Relaxed structures from a DFT study of atomic H adsorbed on Si-terminated Mo3Si(110) precovered with 5.9 I per nm²

They can include metastable forms and reference structures, such as a clean host or a free molecule. Learned potentials proposed many of the starting structures, and made any amorphous part.

A slab (HI8Mo48Si24), relaxed in rev-vdW-DF2 with the first 32 atoms held:
81
Lattice="11.9807 0 0 -3.9936 11.2955 0 0 0 22.5" pbc="T T F"
Si 5.99 0 6
Si 9.984 1.412 6
Si 1.997 2.824 6
Si 5.99 4.236 6
Si -1.997 5.648 6
Si 1.997 7.06 6
Si 5.99 8.472 6
Si -1.997 9.884 6
Mo 0.499 0.706 6.865
Mo 3.494 0.706 6.865
Mo -0.499 3.53 6.865
Mo 8.486 3.53 6.865
Mo 4.493 6.354 6.865
Mo 7.488 6.354 6.865
Mo 0.499 9.178 6.865
Mo 3.494 9.178 6.865
Mo 7.987 0.706 7.729
Mo 5.99 2.118 7.729
Mo 3.994 3.53 7.729
Mo 1.997 4.942 7.729
Mo 0 6.354 7.729
Mo -1.997 7.766 7.729
Mo 7.987 9.178 7.729
Mo 5.99 10.589 7.729
Mo 1.498 2.118 8.594
Mo 10.483 2.118 8.594
Mo 6.489 4.942 8.594
Mo 9.485 4.942 8.594
Mo 2.496 7.766 8.594
Mo 5.491 7.766 8.594
Mo -1.498 10.589 8.594
Mo 1.498 10.589 8.594
Si 11.976 0 9.44
Si 3.994 1.419 9.441
Si 7.979 2.823 9.439
Si -0.002 4.243 9.439
Si 3.992 5.646 9.442
Si 7.987 7.068 9.439
Si -0.009 8.475 9.442
Si 3.987 9.884 9.45
Mo 9.422 0.636 10.316
Mo 6.543 0.791 10.329
Mo 5.428 3.453 10.322
Mo 2.544 3.617 10.319
Mo 1.432 6.277 10.315
Mo -1.449 6.44 10.319
Mo -2.561 9.101 10.323
Mo 6.54 9.269 10.321
Mo 1.993 0.708 11.126
Mo 0.002 2.118 11.124
Mo 9.982 3.523 11.124
Mo 7.995 4.94 11.124
Mo 6.005 6.349 11.125
Mo 4.015 7.749 11.129
Mo 1.972 9.183 11.135
Mo -0.009 10.599 11.129
Mo 4.383 1.959 12.13
Mo 7.62 2.278 12.13
Mo 0.383 4.76 12.127
Mo 3.619 5.082 12.12
Mo 8.39 7.595 12.13
Mo -0.391 7.914 12.13
Mo 4.425 10.463 12.147
Mo 7.612 10.746 12.132
H 3.313 8.918 12.471
Si 5.994 0.096 12.71
Si 9.942 1.382 12.707
Si 2.007 2.888 12.701
Si 5.941 4.21 12.696
Si -1.982 5.706 12.698
Si 1.891 6.973 12.691
Si 6.046 8.546 12.703
Si -2.051 9.86 12.7
I 3.33 1.985 14.848
I 7.242 3.292 14.837
I -0.654 4.788 14.844
I 3.274 6.172 14.813
I -0.755 8.928 14.841
I 11.261 0.454 14.851
I 7.356 7.61 14.853
I 3.308 10.529 14.876

A slab (HI8Mo48Si24), relaxed in rev-vdW-DF2 with the first 32 atoms held:
81
Lattice="11.9807 0 0 -3.9936 11.2955 0 0 0 22.5" pbc="T T F"
Si 5.99 0 6
Si 9.984 1.412 6
Si 1.997 2.824 6
Si 5.99 4.236 6
Si -1.997 5.648 6
Si 1.997 7.06 6
Si 5.99 8.472 6
Si -1.997 9.884 6
Mo 0.499 0.706 6.865
Mo 3.494 0.706 6.865
Mo -0.499 3.53 6.865
Mo 8.486 3.53 6.865
Mo 4.493 6.354 6.865
Mo 7.488 6.354 6.865
Mo 0.499 9.178 6.865
Mo 3.494 9.178 6.865
Mo 7.987 0.706 7.729
Mo 5.99 2.118 7.729
Mo 3.994 3.53 7.729
Mo 1.997 4.942 7.729
Mo 0 6.354 7.729
Mo -1.997 7.766 7.729
Mo 7.987 9.178 7.729
Mo 5.99 10.589 7.729
Mo 1.498 2.118 8.594
Mo 10.483 2.118 8.594
Mo 6.489 4.942 8.594
Mo 9.485 4.942 8.594
Mo 2.496 7.766 8.594
Mo 5.491 7.766 8.594
Mo -1.498 10.589 8.594
Mo 1.498 10.589 8.594
Si 3.996 1.427 9.432
Si 7.987 2.822 9.439
Si -0.003 4.24 9.438
Si 3.986 5.645 9.438
Si 7.987 7.068 9.445
Si -0.008 8.471 9.442
Si 3.991 9.889 9.437
Si 11.979 -0.001 9.454
Mo 9.428 0.617 10.329
Mo 6.547 0.794 10.319
Mo 5.429 3.454 10.322
Mo 2.547 3.616 10.326
Mo 1.432 6.273 10.321
Mo -1.448 6.439 10.324
Mo -2.566 9.103 10.335
Mo 6.536 9.264 10.328
Mo 2.002 0.717 11.125
Mo 0.006 2.122 11.129
Mo 9.985 3.528 11.127
Mo 7.991 4.939 11.125
Mo 5.99 6.349 11.118
Mo 3.992 7.762 11.12
Mo 2 9.173 11.123
Mo 0.026 10.607 11.104
Mo 4.393 1.96 12.129
Mo 7.614 2.275 12.127
Mo 0.391 4.774 12.132
Mo 3.621 5.096 12.128
Mo 8.367 7.583 12.132
Mo -0.379 7.917 12.123
Mo 4.372 10.405 12.133
Mo 7.624 10.687 12.185
Si 6 0.067 12.694
Si 9.936 1.39 12.68
Si 2.004 2.885 12.701
Si 5.939 4.206 12.699
Si -1.991 5.702 12.699
Si 1.941 7.027 12.694
Si 5.966 8.51 12.704
Si -1.933 9.918 12.664
H 8.467 9.444 13.261
I 11.182 0.477 14.841
I 3.327 1.98 14.846
I 7.243 3.245 14.843
I -0.671 4.803 14.847
I 3.224 6.088 14.839
I -0.796 8.922 14.843
I 3.313 10.437 14.842
I 7.211 7.491 14.862

A slab (HI8Mo48Si24), relaxed in rev-vdW-DF2 with the first 32 atoms held:
81
Lattice="11.9807 0 0 -3.9936 11.2955 0 0 0 22.5" pbc="T T F"
Si 5.99 0 6
Si 9.984 1.412 6
Si 1.997 2.824 6
Si 5.99 4.236 6
Si -1.997 5.648 6
Si 1.997 7.06 6
Si 5.99 8.472 6
Si -1.997 9.884 6
Mo 0.499 0.706 6.865
Mo 3.494 0.706 6.865
Mo -0.499 3.53 6.865
Mo 8.486 3.53 6.865
Mo 4.493 6.354 6.865
Mo 7.488 6.354 6.865
Mo 0.499 9.178 6.865
Mo 3.494 9.178 6.865
Mo 7.987 0.706 7.729
Mo 5.99 2.118 7.729
Mo 3.994 3.53 7.729
Mo 1.997 4.942 7.729
Mo 0 6.354 7.729
Mo -1.997 7.766 7.729
Mo 7.987 9.178 7.729
Mo 5.99 10.589 7.729
Mo 1.498 2.118 8.594
Mo 10.483 2.118 8.594
Mo 6.489 4.942 8.594
Mo 9.485 4.942 8.594
Mo 2.496 7.766 8.594
Mo 5.491 7.766 8.594
Mo -1.498 10.589 8.594
Mo 1.498 10.589 8.594
Si 11.974 0 9.438
Si 3.992 1.417 9.44
Si 7.98 2.821 9.439
Si -0.001 4.243 9.439
Si 7.988 7.062 9.442
Si -0.006 8.468 9.441
Si 3.988 9.891 9.442
Si 3.991 5.654 9.45
Mo 9.421 0.631 10.318
Mo 6.54 0.792 10.323
Mo 5.423 3.451 10.32
Mo 2.542 3.612 10.316
Mo 1.436 6.274 10.329
Mo -1.447 6.439 10.322
Mo -2.561 9.103 10.318
Mo 6.54 9.266 10.315
Mo 1.999 0.703 11.124
Mo 0.006 2.121 11.124
Mo 9.989 3.523 11.124
Mo 7.997 4.929 11.126
Mo 6.014 6.337 11.129
Mo 3.981 7.787 11.135
Mo 1.986 9.183 11.129
Mo -0.002 10.592 11.125
Mo 4.386 1.95 12.132
Mo 7.618 2.266 12.13
Mo 0.391 4.765 12.13
Mo 3.593 5.048 12.147
Mo 8.395 7.603 12.119
Mo -0.385 7.921 12.13
Mo 4.388 10.44 12.13
Mo 7.623 10.76 12.127
H 4.681 6.61 12.472
Si 5.995 0.061 12.7
Si 9.935 1.377 12.697
Si 2.011 2.876 12.707
Si 5.939 4.157 12.703
Si -1.989 5.705 12.696
Si 1.908 7.025 12.708
Si 6.034 8.602 12.69
Si -2.052 9.85 12.7
I 11.243 0.435 14.843
I -0.687 4.782 14.837
I 7.249 7.567 14.811
I -0.762 8.91 14.848
I 3.312 10.445 14.841
I 3.323 1.943 14.851
I 7.259 3.24 14.853
I 3.158 6.084 14.874

A slab (HI8Mo48Si24), relaxed in rev-vdW-DF2 with the first 32 atoms held:
81
Lattice="11.9807 0 0 -3.9936 11.2955 0 0 0 22.5" pbc="T T F"
Si 5.99 0 6
Si 9.984 1.412 6
Si 1.997 2.824 6
Si 5.99 4.236 6
Si -1.997 5.648 6
Si 1.997 7.06 6
Si 5.99 8.472 6
Si -1.997 9.884 6
Mo 0.499 0.706 6.865
Mo 3.494 0.706 6.865
Mo -0.499 3.53 6.865
Mo 8.486 3.53 6.865
Mo 4.493 6.354 6.865
Mo 7.488 6.354 6.865
Mo 0.499 9.178 6.865
Mo 3.494 9.178 6.865
Mo 7.987 0.706 7.729
Mo 5.99 2.118 7.729
Mo 3.994 3.53 7.729
Mo 1.997 4.942 7.729
Mo 0 6.354 7.729
Mo -1.997 7.766 7.729
Mo 7.987 9.178 7.729
Mo 5.99 10.589 7.729
Mo 1.498 2.118 8.594
Mo 10.483 2.118 8.594
Mo 6.489 4.942 8.594
Mo 9.485 4.942 8.594
Mo 2.496 7.766 8.594
Mo 5.491 7.766 8.594
Mo -1.498 10.589 8.594
Mo 1.498 10.589 8.594
Si 3.988 1.42 9.438
Si 7.979 2.829 9.438
Si -0.003 4.242 9.438
Si 3.992 5.646 9.439
Si 7.985 7.065 9.443
Si -0.009 8.473 9.434
Si 3.993 9.89 9.421
Si 7.978 11.276 9.447
Mo 9.423 0.637 10.307
Mo 6.536 0.803 10.315
Mo 5.426 3.46 10.325
Mo 2.55 3.617 10.324
Mo 1.436 6.271 10.318
Mo -1.445 6.445 10.325
Mo -2.569 9.09 10.339
Mo 6.539 9.246 10.372
Mo 1.991 0.696 11.126
Mo 0 2.112 11.124
Mo 9.987 3.525 11.119
Mo 7.996 4.949 11.129
Mo 5.994 6.363 11.142
Mo 3.991 7.767 11.092
Mo 1.996 9.181 11.103
Mo -0.001 10.592 11.116
Mo 4.353 10.466 12.039
Mo 4.385 1.947 12.119
Mo 7.614 2.281 12.125
Mo 0.41 4.768 12.115
Mo 3.631 5.107 12.129
Mo -0.344 7.926 12.113
Mo 7.612 10.743 12.15
Mo 8.359 7.555 12.211
Si 5.995 0.062 12.692
Si 9.928 1.377 12.695
Si 2.004 2.873 12.692
Si 5.944 4.212 12.701
Si -1.972 5.68 12.69
Si 1.975 7.043 12.688
Si -2.05 9.843 12.706
Si 5.942 8.487 12.789
H 5.613 8.396 14.252
I 3.316 1.974 14.833
I 7.227 3.242 14.832
I -0.643 4.789 14.815
I 3.253 6.079 14.837
I -0.581 9.024 14.776
I 3.332 10.421 14.803
I 11.177 0.344 14.852
I 8.123 7.246 14.963

A slab (HI8Mo48Si24), relaxed in rev-vdW-DF2 with the first 32 atoms held:
81
Lattice="11.9807 0 0 -3.9936 11.2955 0 0 0 22.5" pbc="T T F"
Si 5.99 0 6
Si 9.984 1.412 6
Si 1.997 2.824 6
Si 5.99 4.236 6
Si -1.997 5.648 6
Si 1.997 7.06 6
Si 5.99 8.472 6
Si -1.997 9.884 6
Mo 0.499 0.706 6.865
Mo 3.494 0.706 6.865
Mo -0.499 3.53 6.865
Mo 8.486 3.53 6.865
Mo 4.493 6.354 6.865
Mo 7.488 6.354 6.865
Mo 0.499 9.178 6.865
Mo 3.494 9.178 6.865
Mo 7.987 0.706 7.729
Mo 5.99 2.118 7.729
Mo 3.994 3.53 7.729
Mo 1.997 4.942 7.729
Mo 0 6.354 7.729
Mo -1.997 7.766 7.729
Mo 7.987 9.178 7.729
Mo 5.99 10.589 7.729
Mo 1.498 2.118 8.594
Mo 10.483 2.118 8.594
Mo 6.489 4.942 8.594
Mo 9.485 4.942 8.594
Mo 2.496 7.766 8.594
Mo 5.491 7.766 8.594
Mo -1.498 10.589 8.594
Mo 1.498 10.589 8.594
Si 4.001 1.413 9.439
Si 7.986 2.817 9.441
Si 0.005 4.236 9.44
Si 7.996 7.057 9.441
Si -0.001 8.464 9.439
Si 3.995 9.886 9.441
Si -3.991 11.289 9.439
Si 4 5.648 9.451
Mo 9.436 0.619 10.319
Mo 6.553 0.782 10.322
Mo 5.436 3.445 10.328
Mo 2.558 3.6 10.316
Mo 1.447 6.263 10.321
Mo -1.433 6.43 10.323
Mo -2.546 9.092 10.319
Mo 6.556 9.255 10.315
Mo 1.998 0.713 11.125
Mo -0.003 2.119 11.124
Mo 9.987 3.53 11.125
Mo 7.996 4.934 11.129
Mo 6.014 6.35 11.135
Mo 3.972 7.783 11.129
Mo 1.982 9.184 11.126
Mo -0.007 10.593 11.124
Mo 4.362 1.958 12.129
Mo 7.597 2.279 12.131
Mo 0.376 4.784 12.132
Mo 3.561 5.071 12.147
Mo 8.379 7.616 12.131
Mo -0.403 7.938 12.13
Mo 4.37 10.449 12.121
Mo 7.603 10.774 12.127
H 4.671 6.615 12.471
Si 6.042 0.027 12.696
Si 9.971 1.348 12.7
Si 2.041 2.855 12.707
Si 5.985 4.14 12.708
Si -1.94 5.673 12.699
Si 1.941 6.988 12.702
Si 6.097 8.557 12.691
Si -2.012 9.827 12.697
I 4.739 0.944 14.836
I 8.654 2.253 14.847
I 8.746 6.603 14.841
I 4.716 9.362 14.815
I -3.335 10.742 14.843
I 0.72 3.78 14.851
I 4.684 5.005 14.876
I 0.637 7.922 14.852

A slab (HI8Mo48Si24), relaxed in rev-vdW-DF2 with the first 32 atoms held:
81
Lattice="11.9807 0 0 -3.9936 11.2955 0 0 0 22.5" pbc="T T F"
Si 5.99 0 6
Si 9.984 1.412 6
Si 1.997 2.824 6
Si 5.99 4.236 6
Si -1.997 5.648 6
Si 1.997 7.06 6
Si 5.99 8.472 6
Si -1.997 9.884 6
Mo 0.499 0.706 6.865
Mo 3.494 0.706 6.865
Mo -0.499 3.53 6.865
Mo 8.486 3.53 6.865
Mo 4.493 6.354 6.865
Mo 7.488 6.354 6.865
Mo 0.499 9.178 6.865
Mo 3.494 9.178 6.865
Mo 7.987 0.706 7.729
Mo 5.99 2.118 7.729
Mo 3.994 3.53 7.729
Mo 1.997 4.942 7.729
Mo 0 6.354 7.729
Mo -1.997 7.766 7.729
Mo 7.987 9.178 7.729
Mo 5.99 10.589 7.729
Mo 1.498 2.118 8.594
Mo 10.483 2.118 8.594
Mo 6.489 4.942 8.594
Mo 9.485 4.942 8.594
Mo 2.496 7.766 8.594
Mo 5.491 7.766 8.594
Mo -1.498 10.589 8.594
Mo 1.498 10.589 8.594
Si 3.988 1.413 9.446
Si 7.984 2.828 9.437
Si 0.003 4.241 9.441
Si 3.998 5.642 9.436
Si 7.978 7.064 9.446
Si -0.007 8.481 9.443
Si 4.009 9.881 9.437
Si -3.988 11.294 9.448
Mo 9.436 0.617 10.317
Mo 6.538 0.803 10.302
Mo 5.432 3.454 10.322
Mo 2.566 3.594 10.309
Mo 1.441 6.269 10.312
Mo -1.456 6.449 10.315
Mo -2.582 9.092 10.337
Mo 6.58 9.267 10.352
Mo -0.011 2.124 11.141
Mo 9.977 3.528 11.097
Mo 7.99 4.941 11.142
Mo 5.988 6.354 11.145
Mo 3.988 7.752 11.099
Mo 2.015 9.179 11.121
Mo 0.037 10.596 11.123
Mo 1.983 0.719 11.166
Mo 7.573 2.294 12.132
Mo 0.406 4.778 12.11
Mo -0.336 7.896 12.096
Mo 4.355 10.45 12.103
Mo 3.624 5.095 12.151
Mo 4.388 1.986 12.261
Mo 8.315 7.531 12.265
Mo 7.642 10.833 12.26
H 3.31 0.411 12.536
Si 6.083 0.098 12.665
Si 9.938 1.399 12.689
Si 2.047 2.952 12.677
Si 5.94 4.17 12.682
Si -1.967 5.678 12.685
Si 1.975 7.011 12.692
Si 5.993 8.495 12.686
Si -2.071 9.774 12.682
I -0.571 9.09 14.719
I 8.5 2.208 14.838
I -0.604 4.86 14.811
I 4.665 9.456 14.766
I 3.273 5.852 14.876
I 0.023 0 14.973
I 8.034 7.198 14.997
I 4.351 1.816 15.071
